First-principles data

| formula | space group | case | theory | remark | result | lab value |
|---|---|---|---|---|---|---|
| LiNbO3-type ZnSnO₃ | R3c | - | GW (G0W0@r2SCAN) | - | calculated smallest direct gap 3.353 eV | band gap 3.4 eV |
| CsGeSbBr6 | P312 | - | r2SCAN+D3(BJ) | - | formation energy -1.12 eV per atom | - |
| GaAl₂BN₄ | I4̄ | - | DFT (PBEsol) | - | lowest optical phonon at the zone centre (negative if imaginary) 282.1 cm⁻¹; mean electronic relative permittivity 5.126; mean lattice thermal conductivity at 300 K 70.89 W/(m K); lattice thermal conductivity across the c axis at 300 K 74.10 W/(m K); lattice thermal conductivity along the c axis at 300 K 64.48 W/(m K); mean lattice thermal conductivity at 300 K with a single isotope of each element 75.25 W/(m K) | - |
| Sn₃S₄Se₂ | C2/m | - | HSE06+D3(BJ) | - | volume 22.9 Å³ per atom | - |
| CsRb₂KI₄ | Cmmm | - | r2SCAN meta-GGA | - | mean electron effective mass 0.35 electron masses | - |
| Pt₃TeS₂Se₃ | Cm | ε = -3% along [010], all other strain components zero | HSE06+D3(BJ) | - | calculated band gap 0.00 eV | - |
| Rb2LaBiS4 | P2/m | - | PET-OMAD-S (machine-learned potential) | - | volume 28.9 Å³ per atom | - |
| Hf₂RhAl₃ | R3̄m | - | r2SCAN meta-GGA | - | resistivity times mean free path, ρλ (along c) 10.34 10⁻¹⁶ Ω m² | - |
| LiC₂Se₂ | C2/m | - | r2SCAN meta-GGA | without LO-TO splitting | highest zone-center phonon frequency 1436 cm⁻¹ | - |
| V₃C₂N | Immm | (001)-plane biaxial strain: +0.5% | HSE06 hybrid DFT | - | density of states within about 0.2 eV of the Fermi level 0.426 states/eV per atom | - |
| Mn₃Rh | Pm3̄m | (001)-plane biaxial strain: +0.75% | HSE06 hybrid DFT | doubtful: the cell isn't fully relaxed | net magnetic moment 3.23 μB per atom | - |
| BaSi4O9 | P-6c2 | - | rigid-ion Morse (force field) | - | volume 12.9 Å³ per atom | - |
| wurtzite GaP | P63mc | - | r2SCAN meta-GGA | - | elastic constant C44 49.00 GPa; highest zone-centre vibration of the computed cell 375.2 cm⁻¹; Poisson's ratio (Hill average) 0.228; longitudinal speed of sound in a polycrystal 6.337 km/s; transverse speed of sound in a polycrystal 3.762 km/s; elastic Debye temperature 455.1 K | GaP (F-43m): Poisson's ratio 0.31 (single crystal), longitudinal speed of sound 6.33 km/s, transverse speed of sound 3.75 km/s; GaP (zincblende, F-43m): Debye temperature 460 K (300 K) |
| SrAuIn₂Ge | I4mm | uniaxial strain ∥ [110]: -0.5% | r2SCAN meta-GGA | - | density of states within about 0.2 eV of the Fermi level 0.230 states/eV per atom; energy relative to the unstrained cell 0.158 meV/atom; uniaxial stress, positive in tension -0.401 GPa | - |
| Sn2GeSi | P3m1 | +0.75% biaxial strain in the (11-20) plane | GFN1-xTB (tight binding) | - | energy relative to the unstrained cell 0.732 meV/atom; mean in-plane stress, positive in tension 0.547 GPa | - |
| Pd₂B | Pnnm | uniaxial strain ∥ [001]: +2% | DFT (PBEsol) | without LO-TO splitting | highest zone-center phonon frequency 585 cm⁻¹ | - |